Pt at the Cu(111)/α-quartz SiO2(0001) coincidence interface with O-terminated SiO2, Γ = 1/0.66 atoms/nm², 4:1 interface supercell, twisted by 0°, SiO2 lattice strained 2.8% and 2.8%
functional: r²SCAN
remark: not checked against measurements; an idealized interface, with no sites tried inside the SiO2
segregation energy at the preferred site with respect to the substitutional position in bulk Cu (negative = exothermic): 0.05 eV

Mo at the coincidence interface of Cu(111) with Ta-terminated WC-type TaN(0001), substituting on the most compressed Cu site, one solute atom per 0.66 nm², matched at 4:3 surface cells, rotated by 30°, TaN strained by -0.6% and -0.6%
functional: r²SCAN
remark: not checked against measurements; an idealized interface, with no sites tried inside the TaN
solute segregation energy, referenced to a substitutional site in bulk Cu (negative values favour segregation): -0.27 eV

fcc Cu symmetric tilt Σ5 (310)/[001] GB with Rh solute, solute on the Cu site 2.1 Å away from the interface plane, boundary area of 0.81 nm² per solute atom
functional: r²SCAN
remark: this method missed its lab check
solute segregation energy, referenced to a substitutional site in bulk Cu (negative values favour segregation): -0.02 eV

Ti solute at the CSL-matched Cu(111)‖W(110) interface, areal solute density 1/1.11 nm⁻², commensurate 10:8 surface cells, θ = 5.3°, ε(W) = -0.3%, -2.3%
functional: PBEsol
remark: not checked against measurements; an idealized interface, with no sites tried inside the W
segregation energy at the preferred site with respect to the substitutional position in bulk Cu (negative = exothermic): -0.47 eV